hybrid DFT (HSE06) run on O interstitial near the SiO2/4H-SiC(11-20) interface, site in a-SiO2 at 1.0 Å from interface no. 2, coordinated by 2 Si in the +2 state and by 2 Si in the -2 state (remark: one site in one model; its rebonding leaves an atom further out short of a bond; this method missed its lab check) finished: effective correlation energy U_eff at charge state -1 = -1.36 eV